With EAM (force field), we obtain for Fe₅Ag₂Pt₂Ni in Pmm2, no. 25 (remark: doubtful: the cell and its end members may not have kept one structure) an energy of mixing from Fe5Pt4Ni and Fe5Ag4Ni in the Pmmm structure of 55.4 meV/atom.